Calculated properties

According to HSE06 hybrid DFT, BeZn4Se3Te2 (space group Imm2) has a calculated smallest direct gap of 2.212 eV.